First-principles data

Task: estimate the RPBE ΔSCF on r2SCAN+rVV10 geometries result for a surface Ni atom (bonded to 6 Al and 3 Ni, and to C of the adsorbate; level with the adsorbate-free surface's top heavy atom; one of 2 alike) beside intact adsorbed CF on bare NiAl(110) (coverage 1.08 per nm²) (remark: its lab check passed, but had no case like this; at best metastable, as a reacted form is lower).
Answer: Ni 2p3/2 binding energy (referenced to the Fermi level, calibrated to one measured line) 852.84 eV and Ni 2p3/2 binding energy shift relative to the substrate peak -0.03 eV

Task: estimate the RPBE ΔSCF on r2SCAN+rVV10 geometries result for a surface Ni atom (bonded to 4 Si, and to N of the adsorbate; 0.2 Å above the adsorbate-free surface's top heavy atom) beside intact adsorbed NF3 on clean NiSi(010) (Pnma setting, b the shortest axis) (θ = 0.89 nm⁻²) (remark: its lab check passed, but had no case like this; the thin slab distorts; the surface is metastable, as it has a lower form; its calibration, in a metal, may not carry over; at best metastable, as a reacted form is lower).
Answer: Ni 2p3/2 binding energy (referenced to the Fermi level, calibrated to one measured line) 852.98 eV